1. AgSc2Ge2 in No. 127: r2SCAN unscreened intraband plasma energy 3.68 eV, smallest principal value of unscreened ħω_p 3.41 eV, lowest plasmon energy 15.61 eV, solar energy absorption of an opaque layer 50 %, daylight transmittance of a 10 nm film 29 %, spectral width of the indefinite-permittivity range 0.00 eV